Simulation summary

α-Al2O3 [R-3c], nearest-neighbor Ge_Al–v_O pair, charge -2, spin 1/2, about C1 symmetry, nucleus: Al with 5 O at 1.84 to 2.03 Å, 2.68 Å from the atom with the most spin; hybrid DFT (HSE06) (remark: the isotropic part lacks core polarization); principal ²⁷Al hyperfine value (smallest in size) 63.9 MHz; principal ²⁷Al hyperfine value (middle in size) 64.0 MHz; principal ²⁷Al hyperfine value (largest in size) 80.6 MHz
Zr2Cd [I4/mmm]; PBEsol + Boltzmann transport with electron-phonon scattering (remark: the same calculation in r2SCAN missed its lab check); phonon-limited resistivity at 295 K (along a) 26.8 μΩ cm; phonon-limited resistivity at 295 K (along c) 29.4 μΩ cm; phonon-limited resistivity at 295 K (from the conductivity's mean over directions) 27.6 μΩ cm; electron mean free path at 295 K, as ρλ over the phonon-limited resistivity 4.69 nm
clean Si(001)-(2×1) surface, εxx = εyy = −3.0%, reaction SiH3CH3(g) → SiH2CH3* + H* (dissociative adsorption) at the two atoms of one dimer (bare Si and bare Si), lateral cell area of 2.22 nm²; r2SCAN+rVV10; Si-Si distance at the transition state (a bond that the reaction forms) 2.77 Å; H-Si distance at the transition state (a bond that the reaction forms) 1.58 Å; Si-H distance at the transition state (a bond that the reaction breaks) 1.78 Å; lower bound on the transition state's imaginary frequency 168 cm-1
L12 Ag3In; DFT (PBEsol) (remark: not checked against measurements); electron-phonon coupling constant λ 0.306; transport electron-phonon coupling constant λ_tr 0.317; logarithmic average phonon energy ω_log 9.18 meV
aqueous conversion of [Cd(C2H3N3)(H2O)5]²⁺ (octahedral, singlet, ligand bound by 1 ring N, protonated at ring N) to [Cd(C2H3N3)(H2O)4]²⁺ (trigonal bipyramidal, singlet, ligand bound by 1 ring N, protonated at ring N), balanced by liquid water; ligand, in any protonation state: 1,2,4-triazole; r2SCAN-D4/SMD//B3LYP-D4 with no outer waters (remark: not checked against measurements); standard Gibbs energy change at 25 °C 9.4 kJ/mol
clean (110)-oriented molybdenum surface, one impact of a neutral 5 eV H atom, incidence ⊥ surface, top-layer Mo 0.87 Å off the incident axis, another Mo 0.84 Å off it at depth 2.1 Å, slab T = 0 K, depth from the top host atom (+ below, − above); r2SCAN molecular dynamics (remark: the total energy wasn't well conserved; one trajectory, not a mean; leaves out the loss to the electrons, which may be larger); gain in potential energy (at 75.2 fs) 0.25 eV
NiSi2 [Fm-3m], anti-site disordering, chemical long-range order 0.50 on a scale from 0 for random to 1 for ordered; DFT (PBEsol) (remark: a cell changed shape, which a film might not allow; not fully relaxed); typical distance from Ni to the nearest Ni 2.50 Å; typical distance from Ni to the nearest Si 2.26 Å; typical distance from Si to the nearest Si 2.45 Å
zinc-blende Si0.5Ge0.5 [F-43m], C_i defect, chemically ordered alloy, total spin moment of 0 μ_B in the 0 charge state and 1 μ_B in the -1 charge state; r2SCAN + one-dimensional multiphonon theory with HSE06 coupling (remark: from an extrapolated curve; other routes probably dominate; such values missed their lab check badly, and real capture can be far faster); direct multiphonon capture cross-section at 300 K (hole capture at charge -1) 1.7e-19 cm²
Pt [Fm-3m], substitutional Pd solute on the Pt site at a coherent (111) twin boundary; PBEsol on r2SCAN geometries (remark: not checked against measurements); segregation energy (on the site nearest the fault plane, negative if bound) -0.001 eV; segregation energy (on the lowest site near the fault, negative if bound) -0.009 eV
layered hexagonal ZnO doped with 50 cat% Mg, held flat, pinned to the wurtzite polymorph's (0001) surface mesh, biaxial in-plane strain of +2%, cation disorder from a single Zn24Mg24O48 SQS; HSE06 on r2SCAN+rVV10 geometries (remark: not checked against measurements); energy relative to the wurtzite film 101.7 meV per formula unit
an isolated pair of neutral Be and Mg atoms, lowest electronic state found, relative to the separate atoms; scalar-relativistic Hartree-Fock (remark: not checked against measurements); interaction energy (0.05 Å apart) 9947.4 eV; interaction energy (0.07 Å apart) 6380.9 eV; interaction energy (0.1 Å apart) 3829.3 eV; interaction energy (0.125 Å apart) 2699.6 eV; interaction energy (0.15 Å apart) 1988.2 eV; interaction energy (0.2 Å apart) 1187.2 eV
gaseous HfMe3⁺, singlet, cation of: trimethylhafnium; ωB97X-D3(BJ); Hf-C distance (center to ligand) 2.137 Å; C-Hf-C angle 102 degrees
pseudomorphic Co on Ag(110); rev-vdW-DF2 (remark: the same calculation in r2SCAN+rVV10 missed its lab check on wetting; two layers have merged into one denser, buckled layer); energy per atom to add monolayer 2 from the unstrained bulk metal 0.54 eV; energy per atom to add monolayer 3 from the unstrained bulk metal -0.08 eV
Pca2_1 ZrO2 (111) slab in vacuum (6 cation layers), 1 by 2 cell, polar axis c, positive face takes up 2 OH⁻ and negative face an equal number of H⁺ per 92 Å² cell; r2SCAN+rVV10 (remark: not checked against measurements; sensitive to the arrangement of H); vacuum level at the polarization's positive face minus that at its negative face 0.26 eV; change in ionisation energy from the bare film (from the bulk band edge, mean of both faces) -0.86 eV
In-Ga-Zn oxide (amorphous, 5:1:3 metal atomic ratio), In atom (bonded to 5 O; 3.95 Å from the defect) at an O vacancy holding one H (charge +1; as H on metal; the missing O was bonded to 3 In and 1 Zn; nearest metals Zn at 1.6 Å, In at 2.1 Å, In at 2.6 Å, Zn at 3.0 Å and In at 3.0 Å); HSE06 on r2SCAN geometries (remark: such values missed their lab check, which had only other elements; a learned potential made the glass); quadrupole coupling C_Q of ¹¹⁵In 230 MHz
wurtzite AlN, Mn_i defect, q = +1; DFT (r2SCAN); distance from Mn to Al (the 4th to 6th nearest Al) 2.50 Å; stretching force constant between Mn and Al (the 4th to 6th nearest Al) 2.7 eV/Å²
single gas-phase pair of neutral Fe and Te atoms, sign convention: + for a positive Te end, state: lowest found; scalar-relativistic r2SCAN; dipole moment (0.3 Å apart) 2.05 D; dipole moment (0.35 Å apart) 0.89 D; dipole moment (0.4 Å apart) 1.83 D; dipole moment (0.45 Å apart) -0.40 D; dipole moment (0.5 Å apart) 0.09 D; dipole moment (0.6 Å apart) -0.13 D
3C-SiC, nearest-neighbor O_C–v_C pair, at the global minimum of its migration energy profile; DFT (PBEsol) (remark: a rival form or path lies close; not checked against measurements); lowest principal value of the elastic dipole (positive if it expands the crystal) (charge +2, Fermi level at the valence band top) -19.0 eV; middle principal value of the elastic dipole (positive if it expands the crystal) (charge +2, Fermi level at the valence band top) -7.0 eV; highest principal value of the elastic dipole (positive if it expands the crystal) (charge +2, Fermi level at the valence band top) 18.6 eV
gas-phase reaction IrCp(C2H4)(CO) → IrCp(CO) + C2H4; a collision-limit estimate on CCSD(T)//PBE0-D3(BJ) (remark: not checked against measurements; a ground state's spin is unsure); log10 of an upper bound on the high-pressure rate constant in s⁻¹ (200 °C) -9.3; log10 of an upper bound on the high-pressure rate constant in s⁻¹ (300 °C) -4.3; log10 of an upper bound on the high-pressure rate constant in s⁻¹ (400 °C) -0.9
gaseous RuH⁻, triplet, anion of: ruthenium monohydride; r2SCAN-D4//ωB97X-D3(BJ) (remark: the singlet is spin-contaminated, so the true gap is probably about twice this); electronic energy of the singlet relative to the triplet 0.46 eV
C-on-Si substitutional center near the interface of SiO2 with the polar basal planes of 4H-SiC, 0.8 Å into the 4H-SiC from interface 1, the Si face, (0001), of 4H-SiC against SiO2, at a site bonded to 3 C + 1 O; hybrid DFT (HSE06) (remark: one site in one model; this method missed its lab check); isotropic C-13 hyperfine coupling of the atom with the most spin (charge state -1) 125.3 MHz
amorphous In-Ga oxide (In:Ga = 2:1), In atom (bonded to 5 O and 1 H; to 6 O without the defect; 2.17 Å from the defect) at an O vacancy holding two H (charge 0; as two H on metals; the missing O was bonded to 3 In and 1 Ga; nearest metals Ga at 1.9 Å, In at 2.2 Å, In at 2.3 Å, In at 2.5 Å and In at 3.4 Å); DFT (r2SCAN) (remark: not checked against measurements; a learned potential made the glass; with the core hole its sign may differ); initial-state In 1s binding-energy shift (relative to its element's mean in the defect-free film) 0.12 eV; initial-state In 1s binding-energy shift (relative to the same atom without the defect) -0.10 eV
Mo(OH)_ads + H_ads -> Mo_ads + H2O_ads on Mo5Si3(110) (Si-terminated); optB88-vdW//rev-vdW-DF2 (remark: this method puts whole depositions too far uphill); reaction energy (each species adsorbed separately) 1.79 eV
bare TiN(100) surface, reaction [C2H3O2]* + Mo(C6H6)2 → [C2H3O2]Mo(C6H6)* + C6H6 at a full inhibitor layer of acetic acid (bound by AcOH → C2H3O2* + ½ H2; 5.6 per nm²), less one molecule per cell,, slab cell with a surface area of 1.78 nm²; r2SCAN+rVV10 (remark: not checked against measurements; a structure isn't fully relaxed; its electronic state is in doubt); reaction energy (from the separated reactants to the adsorbed products) -1.12 eV